First-principles data

DFT (r2SCAN) predicts that a (21-1) slab of ScY7O12 (C2/c) (top layer 3 O, then 2 O) has a filled surface states above valence top of 0.45 eV, an empty surface states below conduction bottom of 0.36 eV and a tensile surface stress averaged over directions of 0.8 N/m. DFT (r2SCAN) gives the (10-11) surface of GaRhF6 (R-3) (ending in half a plane of Ga over F) a filled surface states above valence top of 0.40 eV, an empty surface states below conduction bottom of 0.48 eV and a tensile surface stress averaged over directions of 0.1 N/m. r²SCAN+U predicts that the (010) surface of K2TiF5 (Pnma) (ending in half a plane of K2F over F) has a filled surface states above valence top of 0.36 eV, an empty surface states below conduction bottom of 0.12 eV and a tensile surface stress averaged over directions of -0.3 N/m. DFT (r2SCAN) gives a (100) slab of cristobalite-type boron arsenate (top layer O, then O) a filled surface states above valence top of 1.31 eV and a tensile surface stress averaged over directions of 0.2 N/m. r²SCAN+rVV10 gives a (100) slab of Hg2Mg3Se5 (I-4m2) (top layer Hg2Mg3Se5, then Hg2Mg3Se5) a filled surface states above valence top of 0.11 eV and a tensile surface stress averaged over directions of 0.2 N/m. DFT (r2SCAN) predicts that the (10-2) surface of CsLaP4O12 (P21) (ending in half a plane of O over O) has a filled surface states above valence top of 0.68 eV and a tensile surface stress averaged over directions of 0.5 N/m. r²SCAN+rVV10 gives the (101) surface of MgInBr3 (Pnma) (ending in Br over In) a filled surface states above valence top of 0.13 eV and a tensile surface stress averaged over directions of 0.2 N/m. r²SCAN+U predicts that a (100) slab of CoCaSrF7 (Pnma) (top layer F, then CaF4) has a filled surface states above valence top of 0.52 eV, an empty surface states below conduction bottom of 0.11 eV and a tensile surface stress averaged over directions of 0.4 N/m. r²SCAN+rVV10 predicts that a (011) slab of C16H12CdN10S2 (P-1) (top layer H, then CH) has a filled surface states above valence top of 0.14 eV, an empty surface states below conduction bottom of 0.21 eV and a tensile surface stress averaged over directions of 0.0 N/m. DFT (r2SCAN) predicts that a (010) slab of O-form phosphorus(V) oxide (top layer half a layer of O, then O and P) has a filled surface states above valence top of 0.26 eV, an empty surface states below conduction bottom of 1.57 eV and a tensile surface stress averaged over directions of 3.2 N/m. DFT (r2SCAN) predicts that the (11-1) surface of KNdW2O8 (C2/m) (ending in O over O, O and WO2) (remark: 4f levels left out) has a filled surface states above valence top of 0.27 eV and a tensile surface stress averaged over directions of 1.0 N/m. DFT (r2SCAN) gives a (10-1) slab of metavariscite (AlPO4·2H2O) (top layer H (out of OH), then O (out of AlPO3H), H, O (out of OH), H (out of OH), O, AlPO2H (out of AlPO3H), OH, O (out of OH) and AlPO3H) a filled surface states above valence top of 0.35 eV, an empty surface states below conduction bottom of 0.22 eV and a tensile surface stress averaged over directions of 0.6 N/m. r²SCAN+rVV10 predicts that the (010) surface of Ge3F8 (P21/c) (ending in 2 F over GeF) has a filled surface states above valence top of 0.24 eV and a tensile surface stress averaged over directions of -0.4 N/m. DFT (r2SCAN) gives a (100) slab of cesium fluorosulfate (CsSO3F) (P21/c) (top layer O, then O and CsS) a filled surface states above valence top of 0.12 eV and a tensile surface stress averaged over directions of 0.2 N/m. r²SCAN+U predicts that a (11-2) slab of VMnF5 (C2/c) (top layer 2 F, then F) has a filled surface states above valence top of 0.36 eV and a tensile surface stress averaged over directions of 1.0 N/m. DFT (r2SCAN) predicts that a (0001) slab of WLa6O12 (R-3) (top layer 3 O, then 3 O and 3 La) has a filled surface states above valence top of 0.23 eV and a tensile surface stress averaged over directions of 1.3 N/m. DFT (r2SCAN) predicts that a (10-10) slab of yttrium dioxymonocyanamide (Y2O2(CN2)) (P-3m1) (top layer half a layer of CN2, then YO) has a filled surface states above valence top of 0.50 eV, an empty surface states below conduction bottom of 0.63 eV and a tensile surface stress averaged over directions of -0.2 N/m. DFT (r2SCAN) predicts that a (11-20) slab of manganese(II) ferrocyanide (Mn2Fe(CN)6) (P-31m) (top layer N (out of C2N), then half a layer of C, 2 N, 2 C (out of C2N) and Mn2Fe) has a filled surface states above valence top of 0.57 eV and a tensile surface stress averaged over directions of 0.5 N/m. r²SCAN+U gives the (10-10) surface of BaFe4O7 (P63/m) (ending in BaFe2O4 over Fe4O6) a filled surface states above valence top of 0.14 eV, an empty surface states below conduction bottom of 0.12 eV and a tensile surface stress averaged over directions of 0.3 N/m. r²SCAN+rVV10 gives a (001) slab of cesium copper tribromide (CsCuBr3) (C2221) (top layer half a layer of CsBr, then Br) a filled surface states above valence top of 0.10 eV, an empty surface states below conduction bottom of 0.14 eV and a tensile surface stress averaged over directions of 0.1 N/m. r²SCAN+U gives the (011) surface of CoCrO4 (Cmcm) (ending in 4 O over Cr) a filled surface states above valence top of 0.12 eV and a tensile surface stress averaged over directions of 0.4 N/m. r²SCAN+rVV10 gives a (100) slab of Sn2Ca2S5 (Cmc21) (top layer Sn2Ca2S5, then Sn2Ca2S5) a filled surface states above valence top of 0.26 eV, an empty surface states below conduction bottom of 0.22 eV and a tensile surface stress averaged over directions of 0.5 N/m. DFT (r2SCAN) gives a (010) slab of ZnCdS2 (Pmc21) (top layer S, then Zn) a filled surface states above valence top of 0.22 eV and a tensile surface stress averaged over directions of 0.1 N/m. r²SCAN+rVV10 gives the (001) surface of HIO3 (P212121) (ending in O over O) a filled surface states above valence top of 0.11 eV and a tensile surface stress averaged over directions of -0.1 N/m.